Task: estimate the HSE06+D3 result for a sheet of SnPt3S2Se6 (Pm) (1 layer) (remark: doubtful).
Answer: electron affinity 4.45 eV

Task: estimate the r²SCAN result for a Pb-for-Sb substitution (Pb_Sb) in molybdenum antimonide Mo₅Sb₄ (#87) (1 out of 12).
Answer: lattice constant a 10.18 Å, lattice constant c 3.447 Å, mean distance from the doped site to its 6 nearest neighbours 2.888 Å and change in volume per atom 0.192 %